{"formula": "amorphous InGaZnO4 (cooled at 270 K/ps)", "case": "In atom (bonded to 5 O; to 6 O without the defect; 2.19 Å from the defect) at an O vacancy (charge +2; the missing O was bonded to 3 In and 1 Ga; nearest metals In at 2.2 Å, In at 2.3 Å, Ga at 2.3 Å, In at 2.7 Å and In at 3.4 Å)", "xc": "HSE06 on r²SCAN geometries", "remark": "such values missed their lab check, which had only other elements; a learned potential made the glass; the structure isn't a minimum in HSE06", "quadrupole coupling C_Q of ¹¹⁵In [MHz]": -104}